{"formula": "amorphous SiO₂ surface carrying 4.1 × 10¹⁴ OH/cm²", "case": "band of the bend of OH bonded to Mo and Si (one mode per cell) at the reacting site before the step O-H* + O-MoOCl3* → (O)2MoOCl2* + HCl (earlier: MoOCl4 binds at O-H and loses Cl as HCl), 1.5 nm² surface cell", "xc": "rev-vdW-DF2", "remark": "not checked against measurements; one small patch, and a learned potential made the glass", "absolute IR intensity A per cell (E-field perpendicular to the surface) [km/mol]": 30}
{"formula": "clean m-HfO₂(001)", "case": "surface Hf atom (bonded to 6 O, and to O of the adsorbate; 1.2 Å below the adsorbate-free surface's top heavy atom) beside intact adsorbed CO2, at a coverage of 0.95/nm²", "xc": "r2SCAN ΔSCF on r2SCAN+rVV10 geometries", "remark": "its lab check passed, but had no case like this; the surface is metastable, as it has a lower form; its calibration, in a metal, may not carry over; less sure for a transition metal in a compound", "binding energy Eb of the hafnium 4f7/2 level with respect to the vacuum level of the surface without adsorbates (calibrated to one measured line) [eV]": 22.44}